Calculated properties

DFT-r2SCAN gives intermetallic NbRuPtCu [Pmmm, orthorhombic] an absorptive part of the interband relative permittivity at 0.5 eV of 31, an absorptive part of the interband relative permittivity at 0.75 eV of 29, an absorptive part of the interband relative permittivity at 1 eV of 38, an absorptive part of the interband relative permittivity at 1.25 eV of 47, an absorptive part of the interband relative permittivity at 1.5 eV of 50 and an absorptive part of the interband relative permittivity at 2 eV of 46.
r2SCAN+U+rVV10 shifted to the HSE06 gap predicts that VF4 [C2/m] has a long-wavelength refractive index of 1.67, an electronic contribution to the dielectric constant of 2.79, a refractive index at 589 nm of 1.70, an optical anisotropy Δn in the long-wavelength limit of 0.363, a double refraction for 589 nm light of 0.392 and a V-number of 37.
DFT-r2SCAN gives AuZn2 [Cmcm] a worst-axis resistivity scaling figure of merit ρ_0 × λ of 10.6 ×10⁻¹⁶ Ω m².
r2SCAN+rVV10 predicts that C₆H₁₀N₆O₄ [P1̄, triclinic] has an electron effective mass along a direction 15° from [111̄] of 4.3 mₑ, an electron effective mass along a direction 23° from [111] of 5.2 mₑ and an electron effective mass along a direction 12° from [11̄0] of 16 mₑ.